According to BLYP, Nb2GaP (R-3m) (remark: without LO-TO splitting) has a highest Γ-point phonon frequency of 380 cm⁻¹. According to DFT-r2SCAN, Al<sub>2</sub>In<sub>3</sub>Ga<sub>3</sub>N<sub>8</sub> (P3m1) has a cell volume per atom of 13 Å³ per atom. At the DFT-HSE06 level, Ge<sub>2</sub>Sn<sub>4</sub>Se<sub>5</sub>Te (P3m1) shows a computed smallest direct gap of 0.521 eV. At the DFT-PBEsol level, K2NiF4-type barium orthostannate (+1.5% shear strain between [001] and [100]) (remark: without LO-TO splitting) shows a highest Γ-point phonon frequency of 601 cm⁻¹.